Compound & Symmetry & System & Method & Result \\
\hline
ZrSnSe₄ & Imm2 & - & r²SCAN+rVV10 & lattice thermal conductivity in its best direction at 300 K by the Boltzmann equation in r2SCAN 5.23 W/(m K); rise in the lattice thermal conductivity in r2SCAN with dispersion forces at 300 K with one isotope of each element 1.18 % \\
Al₂GeSe & I4̄2d & - & r2SCAN & lattice thermal conductivity in its best direction at 300 K by the Boltzmann equation in r2SCAN 22.91 W/(m K) \\
Cu₂CdGeTe₃S & Cm & - & r2SCAN & lattice thermal conductivity in its best direction at 300 K by the Boltzmann equation in r2SCAN 4.23 W/(m K); rise in the lattice thermal conductivity in r2SCAN at 300 K with one isotope of each element 1.1 % \\
K₂PtS₂ & Immm & temperature: 300 & r²SCAN+rVV10 & lattice thermal conductivity in its best direction at 300 K by the Boltzmann equation in r2SCAN 8.66 W/(m K); mean lattice thermal conductivity with one isotope of each element at 300 K by the Boltzmann equation in r2SCAN 4.36 W/(m K); share of the heat-carrying phonons' scattering that is by four-phonon collisions at 300 K by the Boltzmann equation in r2SCAN 11.6 %; free path beyond which half of the heat is carried at 300 K by the Boltzmann equation in r2SCAN 18.6 nm; lattice thermal conductivity along a at 300 K by the Boltzmann equation in r2SCAN 8.66 W/(m K); lattice thermal conductivity along b at 300 K by the Boltzmann equation in r2SCAN 2.12 W/(m K) \\